Calculated properties

InGaZnO4 (P2/m), N on O's site next to a vacancy of In, Ga and Zn ordered in rows, charge -1, spin 1/2, on the In site with 6 O at a mean 2.19 Å and the O site with 1 Ga and 3 In at a mean 2.15 Å, about C1 symmetry, nucleus: In with 5 O at 2.10 to 2.27 Å and 1 N at 2.23 Å, 2.23 Å from the atom with the most spin by PBEsol on HSE06 geometries (remark: this charge is never the stable one) -> C_Q(¹¹⁵In) -84.0 MHz, integrated spin magnetization in the atom's Voronoi volume 0.000 electrons
bixbyite In2O3 (Ia-3), Al on In's site next to N on O's site, charge +2, spin 1/2, on the In site with 6 O at a mean 2.19 Å, about C1 symmetry, nucleus: In with 6 O at 2.13 to 2.36 Å, 3.34 Å from the atom with the most spin by hybrid DFT (HSE06) -> C_Q(¹¹⁵In) 196 MHz, asymmetry of the EFG tensor 0.39, integrated spin magnetization in the atom's Voronoi volume 0.010 electrons, PAW-sphere s spin population of the atom 0.003 electrons, site-projected net spin of p character (PAW sphere) 0.005 electrons, N_d↑ − N_d↓ in the atom's PAW sphere 0.003 electrons
wurtzite GaN (P63mc), In on Ga's site next to a vacancy of N, charge 0, spin 1/2, about Cs symmetry, nucleus: In with 3 N at 2.15 to 2.20 Å, part of the defect, 2.86 Å from the atom with the most spin by DD-PBE0 on HSE06 geometries -> C_Q(¹¹⁵In) -41.1 MHz, integrated spin magnetization in the atom's Voronoi volume 0.077 electrons
wurtzite ZnO (P63mc), Cu on Zn's site next to In on Zn's site, charge +1, spin 1/2, about C1 symmetry, nucleus: In with 4 O at 2.03 to 2.06 Å, part of the defect, 3.39 Å from the atom with the most spin by hybrid DFT (HSE06) -> C_Q(¹¹⁵In) -69.3 MHz, asymmetry of the EFG tensor 0.82, integrated spin magnetization in the atom's Voronoi volume 0.000 electrons